Calculated properties

[PBE+D3] BaCaF4 (barium calcium fluoride) (R-3m, #166), under biaxial strain of +0.75% in the (11-20) plane: electron band mass = 0.51 m_0
[GGA-PBE] GePb2C2 (R3m, #160): D(E) averaged from about 0.2 eV below to about 0.2 eV above EF = 0.367 states/eV per atom
[PET-OMat-S (machine-learned potential)] Fe-Co-Pt-Ni compound FeCoPtNi5 (P4/mmm, #123): C44 = 127.1 GPa
[GGA-PBE] Ni (Fm-3m): total magnetic moment per atom = 0.6 μB per atom [experiment: saturation moment per atom 0.6 μB (bulk value)]